Calculated properties

According to r2SCAN+rVV10, CaGa2I8 in C2/m has an electron effective mass of 0.66 m0. According to r2SCAN+U, Br6KNaU in P-31c has an electron effective mass of 39.00 m0. According to r2SCAN+rVV10, AgCl6RbTl in C2 has an electron effective mass of 14.00 m0. According to r2SCAN+rVV10, K3S6Sr2U in C2/m has an electron effective mass of 7.20 m0. At the r2SCAN+rVV10 level, C6H8ClN3O2 in P2_1/c shows an electron effective mass of 23.00 m0. According to r2SCAN+rVV10, Br4Tl in C2/m has an electron effective mass of 2.10 m0. According to r2SCAN, CaF6K2Sr in P2_1/c has an electron effective mass of 0.57 m0. At the r2SCAN+U level, Fe4NiO8Zn in R3m shows an electron effective mass of 2.60 m0. At the r2SCAN+rVV10 level, AsO2 in Pnma shows an electron effective mass of 1.00 m0. According to r2SCAN+U+rVV10, Cl7Cs3V in P4/mbm has an electron effective mass of 5.00 m0. According to r2SCAN+rVV10, BaCdAsI in R-3m has an electron effective mass of 0.17 m0. At the r2SCAN+rVV10 level, C8H24InPSi2 in P-1 shows an electron effective mass of 0.58 m0. At the r2SCAN+rVV10 level, K2LiTiAs2 in Ibam shows an electron effective mass of 1.50 m0. At the r2SCAN level, CuNbO3 in C2/m shows an electron effective mass of 3.70 m0. At the r2SCAN level, AsRhS in Pca2_1 shows an electron effective mass of 0.65 m0. At the r2SCAN+rVV10 level, Cd3Cl12Cs4Pb in Im-3m shows an electron effective mass of 0.79 m0. According to r2SCAN+rVV10, SnSeS in Pmn21 has an electron effective mass of 0.36 m0. At the r2SCAN+rVV10 level, AlAu2InTe4 in I-4 shows an electron effective mass of 0.04 m0. At the r2SCAN+U level, MnO4Ti in Cccm shows an electron effective mass of 2.80 m0. According to r2SCAN, Cu2ScInO4 in P-3m1 has an electron effective mass of 0.55 m0. According to r2SCAN, CrCs2H6Na in P-3m1 has an electron effective mass of 1.20 m0. At the r2SCAN+rVV10 level, AgCsPu2S4 in Cmcm shows an electron effective mass of 6.50 m0. According to r2SCAN, Li4O6PbTi in C2 has an electron effective mass of 1.00 m0. According to r2SCAN+U+rVV10, Br8Co2RbTl in P-1 has an electron effective mass of 18.00 m0. At the r2SCAN+U level, MnO6SbZn2 in P1 shows an electron effective mass of 3.70 m0. At the r2SCAN+rVV10 level, BrCl6HRu in C2 shows an electron effective mass of 9.80 m0. According to r2SCAN, TlPO4·H2O in P-1 has an electron effective mass of 0.55 m0. According to r2SCAN+rVV10, C2H9N9O in P-1 has an electron effective mass of 8.90 m0. At the r2SCAN+rVV10 level, C9H14ClNO4 in P-1 shows an electron effective mass of 6.40 m0. According to r2SCAN+U, Li3Ni2O6Os in C2/m has an electron effective mass of 1.90 m0. At the r2SCAN+rVV10 level, In7AlP8 in F-43m shows an electron effective mass of 0.11 m0. At the r2SCAN level, H2O7P2Zn in C2/c shows an electron effective mass of 0.47 m0.